Computed values

4H-SiC, point defect Zn_C, Wyckoff 2b site, 4-fold coordinated by Si, mean neighbour distance 1.88 Å by DD-RSH-CAM → zero phonon line (hole capture at charge 0) 1.82 eV, relaxation energy (hole capture at charge 0) 0.30 eV, mean phonon energy (hole capture at charge 0) 82 meV, lower bound on the Huang Rhys factor (hole capture at charge 0) 3.6, classical barrier to nonradiative capture (hole capture at charge 0) 1.94 eV, emission peak if radiative (hole capture at charge 0) 1.52 eV
rhombohedral YOF (R-3m), interstitial Ta by r²SCAN with HSE06 band edges (remark: a lower state may be missing; an unsure finite-size correction) → zero phonon line (hole capture at charge +2) 3.55 eV, relaxation energy (hole capture at charge +2) 0.81 eV, mean phonon energy (hole capture at charge +2) 59 meV, lower bound on the Huang Rhys factor (hole capture at charge +2) 13.6, classical barrier to nonradiative capture (hole capture at charge +2) 2.34 eV, emission width at 300 K (hole capture at charge +2) 0.57 eV
B-Nb2O5 (C2/c, monoclinic), point defect Mg_i by DD-RSH-CAM (remark: a lower state may be missing; this method missed its lab check on levels) → zero phonon line (hole capture at charge +1) 4.37 eV, relaxation energy (hole capture at charge +1) 0.94 eV, mean phonon energy (hole capture at charge +1) 92 meV, lower bound on the Huang Rhys factor (hole capture at charge +1) 10.2, classical barrier to nonradiative capture (hole capture at charge +1) 3.16 eV, emission peak if radiative (hole capture at charge +1) 3.44 eV
cubic SrTiO3 (Pm-3m), interstitial W by DFT-HSE06 (remark: a lower state may be missing; an unsure finite-size correction; this method missed its lab check on levels) → zero phonon line (hole capture at charge +5) 2.06 eV, relaxation energy (hole capture at charge +5) 0.96 eV, mean phonon energy (hole capture at charge +5) 65 meV, lower bound on the Huang Rhys factor (hole capture at charge +5) 14.8, classical barrier to nonradiative capture (hole capture at charge +5) 0.31 eV, emission peak if radiative (hole capture at charge +5) 1.09 eV
triclinic ordered Hf0.5Zr0.5O2 (P-1, triclinic), point defect Fe_i, alloy with ordered site occupancies by DD-RSH-CAM (remark: a lower state may be missing; this method missed its lab check on levels) → zero phonon line (electron capture at charge +3) 4.61 eV, relaxation energy (electron capture at charge +3) 1.54 eV, mean phonon energy (electron capture at charge +3) 83 meV, lower bound on the Huang Rhys factor (electron capture at charge +3) 18.6, classical barrier to nonradiative capture (electron capture at charge +3) 1.54 eV, emission peak if radiative (electron capture at charge +3) 3.07 eV
B4C (Cm), interstitial P by r²SCAN with HSE06 band edges (remark: a lower state may be missing) → zero phonon line (hole capture at charge -1) 2.08 eV, relaxation energy (hole capture at charge -1) 0.19 eV, mean phonon energy (hole capture at charge -1) 104 meV, lower bound on the Huang Rhys factor (hole capture at charge -1) 1.9, classical barrier to nonradiative capture (hole capture at charge -1) 4.60 eV, emission width at 300 K (hole capture at charge -1) 0.34 eV
rhombohedral Pb2ZrTiO6 (R3m, rhombohedral), point defect As_O, site 9b, coordination shell 1 Zr + 1 Ti + 1 Pb, d_avg = 2.19 Å by r²SCAN with HSE06 band edges (remark: this method missed its lab check on levels) → zero phonon line (electron capture at charge 0) 2.13 eV, relaxation energy (electron capture at charge 0) 0.66 eV, mean phonon energy (electron capture at charge 0) 46 meV, classical barrier to nonradiative capture (electron capture at charge 0) 0.81 eV, emission width at 300 K (electron capture at charge 0) 0.49 eV
wurtzite BeO (P63mc), interstitial B by r²SCAN with HSE06 band edges (remark: a lower state may be missing; the guest may have taken a host atom's site; an unsure finite-size correction) → zero phonon line (hole capture at charge +2) 4.83 eV, relaxation energy (hole capture at charge +2) 3.03 eV, emission width at 300 K (hole capture at charge +2) 1.22 eV
monoclinic As2Se3 (P21/c, monoclinic), point defect C_i by DD-RSH-CAM (remark: a lower state may be missing; this method missed its lab check on levels) → zero phonon line (hole capture at charge -1) 1.26 eV, relaxation energy (hole capture at charge -1) 0.34 eV, emission peak if radiative (hole capture at charge -1) 0.92 eV, emission width at 300 K (hole capture at charge -1) 0.34 eV
monoclinic ordered Sc0.125Al0.875N (Cm, monoclinic), point defect Ru_i, alloy with ordered site occupancies by r²SCAN with HSE06 band edges (remark: a lower state may be missing; an unsure finite-size correction) → zero phonon line (hole capture at charge +1) 3.14 eV, relaxation energy (hole capture at charge +1) 1.31 eV, emission width at 300 K (hole capture at charge +1) 0.69 eV
GaAl7N8 (Cm), Zn on Ga's site, an ordered alloy by DFT-HSE06 (remark: a lower state may be missing; not checked against measurements) → zero phonon line (electron capture at charge 0) 4.37 eV, relaxation energy (electron capture at charge 0) 0.62 eV, mean phonon energy (electron capture at charge 0) 73 meV, lower bound on the Huang Rhys factor (electron capture at charge 0) 8.5, classical barrier to nonradiative capture (electron capture at charge 0) 5.67 eV, emission peak if radiative (electron capture at charge 0) 3.75 eV
macedonite (PbTiO3), point defect Zr_Pb by DFT-HSE06 → zero phonon line (hole capture at charge +1) 2.71 eV, relaxation energy (hole capture at charge +1) 0.88 eV, mean phonon energy (hole capture at charge +1) 81 meV, lower bound on the Huang Rhys factor (hole capture at charge +1) 10.9, classical barrier to nonradiative capture (hole capture at charge +1) 0.95 eV, emission peak if radiative (hole capture at charge +1) 1.83 eV